First-principles data

Formula	Symmetry	System	experiment	Method	Remark	Result
V8Au(100)	I4/mmm	4.4 Å thick film	-	HISS	-	density of states within about 0.2 eV of the Fermi energy 0.392 states/eV per atom
Zr3Pt3ZnAl2(010)	Amm2	18.3 Å thick film	-	HSE06	-	calculated energy gap 0.0 eV
In3Ga3N2As4	Cm	neutral As vacancy (site 3 of 3), 36-atom cell, from the pure elements	-	MS-B86bl	doubtful: it includes the strain energy of another functional's geometry	formation enthalpy 2.6 eV
FeCuPd8Pt	Cm	-	-	PBEsol	-	mean atomic volume 14 Å³ per atom
In7GaPAs7	P1	neutral In monovacancy (site 3 of 7), 32-site supercell	-	r2SCAN	-	highest spin moment of any atom 0.273 μ_B
Zr5Te4	I4/m	Hf substituting for Zr (7-fold site), 1 in 15	-	PBEsol	-	energy of substitution 0.4 eV
Y3Sb2Te	-	(10-10) film, ~11 Å thick ({211} of the parent cubic lattice), outermost Y replaced by Lu	-	vdW-DF-cx	-	calculated energy gap 0.0 eV
MgCu2SiTe2S2	Pmn2_1	-	-	PBEsol	-	formation energy -0.4 eV/atom
CaTiGe2O7	C2	F substituting for O (site 2 of 4), 1 in 21	-	r2SCAN	-	cell length a 6.835 Å; lattice parameter b 8.602 Å; c-axis length 4.813 Å; mean distance between the dopant and the closest atom 1.799 Å; volume change per atom 2.182 %
NbV2Ga2	P4/mbm	Fe substitutional on vanadium, sublattice concentration 1/12	-	PBEsol	-	energy of substitution 0.7 eV
IrRh	R-3m	Co substitutional on Ir, sublattice concentration 1/16	-	HSE06	-	density of states within about 0.4 eV of the Fermi energy 0.779 states/eV per atom; spin polarisation near the Fermi level -3.63 %; highest spin moment of any atom 2.407 μ_B
CdI3	C2	Cl substitutional on I (site 2 of 4), sublattice concentration 1/36	-	r2SCAN+D3(BJ)	doubtful: it includes the strain energy of another functional's geometry	energy of substitution 0.3 eV
Cu2ZnGeS2Se2	Fmm2	neutral antisite Cu on the S sublattice, 40-atom supercell, referenced to the pure elements	-	LDA	doubtful: it includes the strain energy of another functional's geometry	formation enthalpy 3.6 eV
In6AlSb7	Cm	Pb substitutional on In (site 4 of 6), sublattice concentration 1/18	-	PBEsol	-	energy of substitution 0.9 eV
Pd3Sn(100)	I4/mmm	6.1 Å thick film	-	SevenNet-l3i5 (machine-learned potential)	-	surface energy 1.1 J/m2
Ba3Pd2Ga2(100)	Immm	10.9 Å thick film	-	PBEsol	-	calculated energy gap 0.0 eV
TiPtAu	I4mm	-	-	PET-MAD-S 1.6 (machine-learned potential)	without LO-TO splitting	maximum zone-center phonon frequency (no LO-TO splitting) 212 cm^-1
VP2S6	R3	-	-	PBEsol+DMFT	-	largest local d moment surviving at long times in the paramagnet 1.172 μ_B; largest instantaneous d-shell magnetic moment 1.924 μ_B; quasiparticle mass renormalization 2.154
Y5Ir2	-	(001) film, around 7 angstroms thick, outermost iridium swapped out for ruthenium	-	HSE12+SOC	-	calculated energy gap 0.0 eV
SrSnS2(100)	Pmn2_1	4.1 Å thick film	-	PBEsol	-	VBM depth below vacuum 4.5 eV
SrPt2CuSi2(10-10)	P-3m1	10.8 Å thick film	-	r2SCAN+SOC	doubtful	density of states within about 0.2 eV of the Fermi energy 0.384 states/eV per atom
vanadium monoboride	P2_1/m	-	VB (Cmcm): density = 5.6 g/cm³ (specific gravity)	r2SCAN	-	cell length a 3.034 Å; lattice parameter b 2.959 Å; c-axis length 4.283 Å; D_calc 5.703 g/cm^3; average nearest-neighbor distance ⟨d_NN⟩ 2.007 Å; average distance between V and its 7 nearest neighbours 2.251 Å
B2CS(110)	I-42d	8.8 Å thick film	-	LDA	-	electron affinity 4.5 eV
AgCd2AlS4	I-42m	Sn substitutional on Al, sublattice concentration 1/4	-	SevenNet-0 (machine-learned potential)	-	energy of substitution 1.9 eV